Calculated properties

half-Heusler ScPtSb
functional: HSE06, intrinsic part, bands filled at 300 K
spin Hall conductivity (HSE06): 5 ħ/e S/cm
collinear spin Hall conductivity from HSE06 with spins parallel to the spin current: 0 ħ/e S/cm

Ag₂(ClO₄)(SCN) [#15], Na interstitial
functional: r2SCAN, against HSE06's band edges
donor ionization energy: 1.69 eV
defect acceptor level above the valence band edge: 2.36 eV
deepest defect level measured from the nearest band edge: 1.69 eV

LiSc₂O [#166]
functional: r2SCAN
crystal density: 2.74 g/cc
E_compound − E_competing phases: 158 meV atom⁻¹
atomisation energy per atom: 4.58 eV/atom
D(EF): 0.35 per eV per atom

orthorhombic Y₂TiO₅ [#62]
functional: r2SCAN
minimum swap energy ΔE_swap over pairs of unlike atoms: 2.92 eV

CdAl₄Sb₄Te [#160], elements: Al and Cd
functional: r2SCAN
ΔE for the lowest-energy Al↔Cd site swap: 0.22 eV

half-Heusler ScPdBi [#216]
functional: r2SCAN+rVV10
V/N: 22.3 Å³ per atom

tetraphosphorus tetrasulfide(0 2 1) [#14]
functional: r2SCAN+rVV10
ionization energy: 5.80 eV

CdInAsS [R3m], (01-18) surface
functional: r2SCAN
γ_surf: 0.51 J/m^2